Relaxed structures from a DFT study of SiH3N(C(CH3)(NCH(CH3)2))(CH(CH3)2) adsorbed on Cu(111)

They can include metastable forms and reference structures, such as a clean host or a free molecule. Learned potentials proposed many of the starting structures, and made any amorphous part.

A slab (C8Cu100H20N2Si), relaxed in rev-vdW-DF2 with the first 50 atoms held:
131
Lattice="12.7551 0 0 -6.3776 11.0463 0 0 0 25" pbc="T T F"
Cu 1.275 0.736 6
Cu 3.826 0.736 6
Cu 6.378 0.736 6
Cu 8.929 0.736 6
Cu 11.48 0.736 6
Cu 0 2.946 6
Cu 2.551 2.946 6
Cu 5.102 2.946 6
Cu 7.653 2.946 6
Cu 10.204 2.946 6
Cu -1.276 5.155 6
Cu 1.275 5.155 6
Cu 3.826 5.155 6
Cu 6.378 5.155 6
Cu 8.929 5.155 6
Cu -2.551 7.364 6
Cu 0 7.364 6
Cu 2.551 7.364 6
Cu 5.102 7.364 6
Cu 7.653 7.364 6
Cu -3.827 9.573 6
Cu -1.276 9.573 6
Cu 1.275 9.573 6
Cu 3.826 9.573 6
Cu 6.378 9.573 6
Cu 0 0 8.083
Cu 2.551 0 8.083
Cu 5.102 0 8.083
Cu 7.653 0 8.083
Cu 10.204 0 8.083
Cu -1.276 2.209 8.083
Cu 1.276 2.209 8.083
Cu 3.826 2.209 8.083
Cu 6.378 2.209 8.083
Cu 8.929 2.209 8.083
Cu -2.551 4.418 8.083
Cu 0 4.418 8.083
Cu 2.551 4.418 8.083
Cu 5.102 4.418 8.083
Cu 7.653 4.418 8.083
Cu -3.827 6.628 8.083
Cu -1.276 6.628 8.083
Cu 1.275 6.628 8.083
Cu 3.826 6.628 8.083
Cu 6.378 6.628 8.083
Cu -5.102 8.837 8.083
Cu -2.551 8.837 8.083
Cu 0 8.837 8.083
Cu 2.551 8.837 8.083
Cu 5.102 8.837 8.083
Cu 7.646 1.482 10.145
Cu 10.192 1.475 10.137
Cu 3.815 3.69 10.147
Cu 6.377 3.691 10.139
Cu 8.922 3.692 10.138
Cu -2.563 5.892 10.135
Cu -0.009 5.898 10.136
Cu 2.546 5.891 10.143
Cu 5.104 5.897 10.141
Cu 7.647 5.898 10.144
Cu -3.834 8.1 10.135
Cu -1.287 8.102 10.145
Cu 3.822 8.103 10.148
Cu 6.375 8.102 10.139
Cu 2.539 10.313 10.149
Cu 5.093 10.316 10.137
Cu -0.005 1.498 10.201
Cu 2.541 1.483 10.205
Cu 5.085 1.472 10.162
Cu -1.259 3.668 10.189
Cu 1.251 3.669 10.207
Cu 1.268 8.105 10.151
Cu -5.108 10.338 10.163
Cu -2.557 10.323 10.158
Cu -0.009 10.314 10.154
Cu 6.399 0.737 12.209
Cu 8.907 0.735 12.217
Cu 11.417 0.717 12.192
Cu 10.151 2.94 12.178
Cu 2.583 3.027 12.235
Cu 5.138 2.969 12.196
Cu 7.643 2.958 12.215
Cu -1.306 5.191 12.163
Cu 1.263 5.206 12.188
Cu 3.841 5.221 12.193
Cu 6.372 5.171 12.211
Cu 8.909 5.164 12.207
Cu -2.572 7.368 12.215
Cu -0.013 7.377 12.215
Cu 2.54 7.386 12.217
Cu 5.097 7.383 12.212
Cu 7.636 7.366 12.213
Cu -3.851 9.539 12.176
Cu -1.275 9.559 12.209
Cu 1.266 9.575 12.223
Cu 3.803 9.573 12.21
Cu 6.346 9.568 12.177
Cu 1.214 0.734 12.269
Cu 3.849 0.715 12.264
Cu -0.047 2.925 12.434
H 3.779 0.365 13.888
H 2.463 3.314 13.85
H -1.252 4.506 14.139
Si 3.03 1.802 14.181
N -0.08 2.872 14.525
H -4.471 10.172 14.453
N 1.444 1.108 14.727
H 5.805 10.407 14.653
H 10.048 2.815 15.119
C -0.893 3.999 15.063
H 0.809 5.337 15.197
C 0.571 2.067 15.304
C -4.9 10.756 15.294
H 3.873 2.207 15.355
C 6.454 10.198 15.52
H 6.514 9.105 15.631
C 10.579 3.54 15.756
C -0.082 5.074 15.789
H 9.917 4.409 15.893
H -0.7 5.981 15.872
H -2.958 10.924 16.294
H 5.963 10.596 16.421
C -3.964 10.524 16.485
H -3.862 9.438 16.636
H 10.742 3.078 16.739
C 0.59 2.147 16.81
H 0.241 4.793 16.799
H 1.603 2.44 17.132
H -0.126 2.862 17.212
H 0.384 1.169 17.257
H -4.335 10.958 17.423

A slab (C8Cu100H20N2Si), relaxed in rev-vdW-DF2 with the first 50 atoms held:
131
Lattice="12.7551 0 0 -6.3776 11.0463 0 0 0 25" pbc="T T F"
Cu 1.275 0.736 6
Cu 3.826 0.736 6
Cu 6.378 0.736 6
Cu 8.929 0.736 6
Cu 11.48 0.736 6
Cu 0 2.946 6
Cu 2.551 2.946 6
Cu 5.102 2.946 6
Cu 7.653 2.946 6
Cu 10.204 2.946 6
Cu -1.276 5.155 6
Cu 1.275 5.155 6
Cu 3.826 5.155 6
Cu 6.378 5.155 6
Cu 8.929 5.155 6
Cu -2.551 7.364 6
Cu 0 7.364 6
Cu 2.551 7.364 6
Cu 5.102 7.364 6
Cu 7.653 7.364 6
Cu -3.827 9.573 6
Cu -1.276 9.573 6
Cu 1.275 9.573 6
Cu 3.826 9.573 6
Cu 6.378 9.573 6
Cu 0 0 8.083
Cu 2.551 0 8.083
Cu 5.102 0 8.083
Cu 7.653 0 8.083
Cu 10.204 0 8.083
Cu -1.276 2.209 8.083
Cu 1.276 2.209 8.083
Cu 3.826 2.209 8.083
Cu 6.378 2.209 8.083
Cu 8.929 2.209 8.083
Cu -2.551 4.418 8.083
Cu 0 4.418 8.083
Cu 2.551 4.418 8.083
Cu 5.102 4.418 8.083
Cu 7.653 4.418 8.083
Cu -3.827 6.628 8.083
Cu -1.276 6.628 8.083
Cu 1.275 6.628 8.083
Cu 3.826 6.628 8.083
Cu 6.378 6.628 8.083
Cu -5.102 8.837 8.083
Cu -2.551 8.837 8.083
Cu 0 8.837 8.083
Cu 2.551 8.837 8.083
Cu 5.102 8.837 8.083
Cu 7.649 1.483 10.144
Cu 10.195 1.48 10.143
Cu -1.29 3.688 10.133
Cu 6.378 3.689 10.137
Cu 8.92 3.687 10.142
Cu -2.564 5.893 10.13
Cu -0.011 5.895 10.141
Cu 5.1 5.894 10.143
Cu 7.651 5.896 10.137
Cu -1.28 8.108 10.133
Cu 3.817 8.102 10.149
Cu 6.365 8.105 10.136
Cu -0.008 10.318 10.144
Cu 2.543 10.317 10.149
Cu 5.094 10.312 10.141
Cu 0.006 1.467 10.155
Cu 2.548 1.47 10.206
Cu 5.09 1.469 10.156
Cu 1.279 3.679 10.158
Cu 3.81 3.679 10.164
Cu 2.545 5.893 10.151
Cu -3.839 8.138 10.181
Cu 1.27 8.106 10.15
Cu -5.09 10.306 10.207
Cu -2.582 10.312 10.213
Cu -2.549 7.349 12.143
Cu 6.413 0.743 12.202
Cu 8.923 0.745 12.215
Cu 11.444 0.737 12.191
Cu -0.055 2.963 12.166
Cu 5.131 2.992 12.192
Cu 7.649 2.959 12.213
Cu 10.178 2.958 12.21
Cu -1.295 5.163 12.204
Cu 1.255 5.182 12.202
Cu 3.824 5.191 12.203
Cu 6.371 5.168 12.211
Cu 8.912 5.16 12.202
Cu -0.006 7.368 12.208
Cu 2.536 7.375 12.22
Cu 5.078 7.369 12.215
Cu 7.606 7.353 12.171
Cu -1.254 9.567 12.189
Cu 1.274 9.575 12.219
Cu 3.801 9.576 12.213
Cu 6.319 9.556 12.199
Cu 1.207 0.729 12.264
Cu 3.877 0.756 12.267
Cu 2.536 2.981 12.268
Cu -3.88 9.589 12.444
H 4.087 0.553 13.902
H 2.226 3.082 13.881
H -3.179 7.671 14.052
Si 3.018 1.722 14.267
H -0.117 2.846 14.469
N -3.865 9.538 14.533
H 11.654 0.499 14.64
N 1.69 0.676 14.914
C -3.318 8.232 15.005
H -1.263 8.926 14.951
H 7.458 7.381 15.261
H 3.793 2.305 15.416
C -4.228 10.455 15.374
C 0.247 2.696 15.502
C 12.099 0.368 15.642
H -1.483 7.301 15.629
C -1.912 8.315 15.599
H 1.086 3.384 15.679
C 0.593 1.24 15.778
H 8.793 6.336 15.785
C 8.432 7.376 15.777
H 5.938 10.342 15.761
H -0.572 2.985 16.177
H 11.346 0.657 16.39
H -1.868 8.728 16.616
H 0.936 1.209 16.826
H 8.279 7.688 16.818
C -4.145 10.3 16.879
H -3.514 9.461 17.165
H 2.652 0.169 17.322
H -5.138 10.137 17.322

A slab (C8Cu100H20N2Si), relaxed in rev-vdW-DF2 with the first 50 atoms held:
131
Lattice="12.7551 0 0 -6.3776 11.0463 0 0 0 25" pbc="T T F"
Cu 1.275 0.736 6
Cu 3.826 0.736 6
Cu 6.378 0.736 6
Cu 8.929 0.736 6
Cu 11.48 0.736 6
Cu 0 2.946 6
Cu 2.551 2.946 6
Cu 5.102 2.946 6
Cu 7.653 2.946 6
Cu 10.204 2.946 6
Cu -1.276 5.155 6
Cu 1.275 5.155 6
Cu 3.826 5.155 6
Cu 6.378 5.155 6
Cu 8.929 5.155 6
Cu -2.551 7.364 6
Cu 0 7.364 6
Cu 2.551 7.364 6
Cu 5.102 7.364 6
Cu 7.653 7.364 6
Cu -3.827 9.573 6
Cu -1.276 9.573 6
Cu 1.275 9.573 6
Cu 3.826 9.573 6
Cu 6.378 9.573 6
Cu 0 0 8.083
Cu 2.551 0 8.083
Cu 5.102 0 8.083
Cu 7.653 0 8.083
Cu 10.204 0 8.083
Cu -1.276 2.209 8.083
Cu 1.276 2.209 8.083
Cu 3.826 2.209 8.083
Cu 6.378 2.209 8.083
Cu 8.929 2.209 8.083
Cu -2.551 4.418 8.083
Cu 0 4.418 8.083
Cu 2.551 4.418 8.083
Cu 5.102 4.418 8.083
Cu 7.653 4.418 8.083
Cu -3.827 6.628 8.083
Cu -1.276 6.628 8.083
Cu 1.275 6.628 8.083
Cu 3.826 6.628 8.083
Cu 6.378 6.628 8.083
Cu -5.102 8.837 8.083
Cu -2.551 8.837 8.083
Cu 0 8.837 8.083
Cu 2.551 8.837 8.083
Cu 5.102 8.837 8.083
Cu -0.005 1.475 10.14
Cu 2.539 1.469 10.142
Cu 5.09 1.473 10.144
Cu 7.641 1.486 10.142
Cu -1.279 3.692 10.147
Cu 1.268 3.681 10.132
Cu 3.82 3.668 10.125
Cu 6.367 3.686 10.147
Cu -2.558 5.898 10.146
Cu -3.826 8.111 10.139
Cu -5.117 10.313 10.142
Cu -2.57 10.318 10.129
Cu -0.009 10.32 10.129
Cu 2.55 10.312 10.147
Cu 10.197 1.479 10.152
Cu 8.922 3.69 10.153
Cu -0.007 5.929 10.191
Cu 2.546 5.903 10.155
Cu 5.102 5.91 10.158
Cu 7.649 5.898 10.153
Cu -1.251 8.095 10.184
Cu 1.271 8.097 10.208
Cu 3.812 8.1 10.21
Cu 6.364 8.101 10.165
Cu 5.078 10.309 10.167
Cu 3.83 5.088 12.145
Cu -1.319 9.623 12.149
Cu 1.26 0.748 12.215
Cu 3.801 0.751 12.215
Cu 6.353 0.769 12.209
Cu 8.907 0.793 12.206
Cu 11.477 0.784 12.202
Cu -0.017 2.95 12.205
Cu 2.535 2.931 12.199
Cu 5.094 2.939 12.215
Cu 7.642 2.965 12.22
Cu 10.196 2.973 12.218
Cu 1.244 5.109 12.167
Cu 6.389 5.148 12.209
Cu -1.293 5.171 12.214
Cu 8.929 5.165 12.223
Cu -2.561 7.372 12.191
Cu 7.682 7.374 12.208
Cu -3.849 9.59 12.204
Cu 1.227 9.644 12.17
Cu 6.375 9.608 12.214
Cu 2.518 7.284 12.268
Cu 5.142 7.354 12.281
Cu 3.787 9.638 12.261
Cu 0.022 7.389 12.447
H 3.219 9.731 13.81
H 5.118 7.065 13.932
Si 4.113 8.341 14.168
H -1.562 8.58 14.215
H 3.46 5.434 14.344
H 0.948 5.199 14.523
N 2.633 7.338 14.526
N 0.378 7.991 14.485
H -0.218 10.609 15.043
C 2.902 5.966 15.144
C 1.502 7.998 15.118
C -0.877 8.526 15.087
C 1.616 5.196 15.402
H 4.773 8.873 15.405
H -1.586 6.517 15.516
H 1.864 4.148 15.628
H -1.866 10.347 15.629
C -0.842 9.945 15.662
C -1.49 7.487 16.026
H 1.055 5.608 16.257
H 4.706 6.562 16.254
H -2.495 7.818 16.324
H 1.777 9.745 16.333
C 3.792 5.966 16.389
C 1.751 8.651 16.458
H 4.104 4.93 16.587
H -0.498 9.993 16.703
H -0.893 7.345 16.941
H 2.718 8.344 16.866
H 0.964 8.418 17.186
H 3.262 6.325 17.284

A slab (C8Cu100H20N2Si), relaxed in rev-vdW-DF2 with the first 50 atoms held:
131
Lattice="12.7551 0 0 -6.3776 11.0463 0 0 0 25" pbc="T T F"
Cu 1.275 0.736 6
Cu 3.826 0.736 6
Cu 6.378 0.736 6
Cu 8.929 0.736 6
Cu 11.48 0.736 6
Cu 0 2.946 6
Cu 2.551 2.946 6
Cu 5.102 2.946 6
Cu 7.653 2.946 6
Cu 10.204 2.946 6
Cu -1.276 5.155 6
Cu 1.275 5.155 6
Cu 3.826 5.155 6
Cu 6.378 5.155 6
Cu 8.929 5.155 6
Cu -2.551 7.364 6
Cu 0 7.364 6
Cu 2.551 7.364 6
Cu 5.102 7.364 6
Cu 7.653 7.364 6
Cu -3.827 9.573 6
Cu -1.276 9.573 6
Cu 1.275 9.573 6
Cu 3.826 9.573 6
Cu 6.378 9.573 6
Cu 0 0 8.083
Cu 2.551 0 8.083
Cu 5.102 0 8.083
Cu 7.653 0 8.083
Cu 10.204 0 8.083
Cu -1.276 2.209 8.083
Cu 1.276 2.209 8.083
Cu 3.826 2.209 8.083
Cu 6.378 2.209 8.083
Cu 8.929 2.209 8.083
Cu -2.551 4.418 8.083
Cu 0 4.418 8.083
Cu 2.551 4.418 8.083
Cu 5.102 4.418 8.083
Cu 7.653 4.418 8.083
Cu -3.827 6.628 8.083
Cu -1.276 6.628 8.083
Cu 1.275 6.628 8.083
Cu 3.826 6.628 8.083
Cu 6.378 6.628 8.083
Cu -5.102 8.837 8.083
Cu -2.551 8.837 8.083
Cu 0 8.837 8.083
Cu 2.551 8.837 8.083
Cu 5.102 8.837 8.083
Cu 2.544 1.476 10.148
Cu -1.278 3.684 10.14
Cu 1.265 3.69 10.145
Cu 3.827 3.676 10.15
Cu 8.916 3.681 10.149
Cu -2.553 5.893 10.13
Cu -0.008 5.901 10.142
Cu 2.526 5.907 10.124
Cu -1.283 8.107 10.134
Cu 1.263 8.115 10.139
Cu 3.815 8.109 10.134
Cu -5.112 10.311 10.143
Cu -2.558 10.303 10.133
Cu -0.004 10.319 10.138
Cu 2.54 10.314 10.143
Cu 5.095 10.308 10.147
Cu -0.009 1.477 10.15
Cu 5.095 1.484 10.157
Cu 7.648 1.495 10.165
Cu 10.198 1.474 10.151
Cu 6.371 3.698 10.209
Cu 5.1 5.89 10.156
Cu 7.636 5.903 10.219
Cu -3.86 8.08 10.187
Cu 6.402 8.085 10.198
Cu 3.739 5.186 12.139
Cu 1.253 0.735 12.209
Cu 3.786 0.703 12.189
Cu 6.374 0.72 12.209
Cu 8.938 0.72 12.209
Cu 11.476 0.732 12.22
Cu -0.008 2.946 12.219
Cu 2.508 2.939 12.205
Cu 10.231 2.939 12.205
Cu -1.266 5.156 12.201
Cu 1.244 5.166 12.213
Cu 8.978 5.165 12.17
Cu -2.537 7.37 12.166
Cu -0.004 7.377 12.202
Cu 2.518 7.386 12.2
Cu 5.059 7.414 12.172
Cu -3.846 9.571 12.179
Cu -1.283 9.583 12.191
Cu 1.261 9.582 12.215
Cu 3.809 9.587 12.209
Cu 6.365 9.58 12.207
Cu 5.037 2.915 12.255
Cu 7.693 2.952 12.264
Cu 6.306 5.232 12.274
Cu 7.659 7.345 12.545
H 4.736 3.073 13.868
H 8.006 3.328 13.867
Si 6.367 3.28 14.15
H 4.162 5.287 14.323
H -2.217 7.64 14.354
H -4.018 9.437 14.409
N 6.231 5.06 14.529
H 5.181 7.589 14.548
N 7.825 6.794 14.671
C 4.893 5.5 15.131
C 7.328 5.711 15.179
C -2.557 7.263 15.338
H 6.425 2.417 15.375
H -2.348 6.183 15.365
C 4.841 6.994 15.412
C -4.325 9.07 15.406
H 7.359 9.289 15.528
H 3.799 7.278 15.621
C -4.032 7.582 15.56
H -1.944 7.764 16.103
H 4.466 3.614 16.172
H -3.757 9.641 16.156
H 5.453 7.275 16.285
C 4.465 4.697 16.359
C 7.773 5.113 16.495
H 7.451 4.068 16.57
H 3.434 4.984 16.619
H 8.863 5.154 16.617
H 8.475 7.324 16.603
H 5.099 4.902 17.234
H 7.321 5.657 17.342
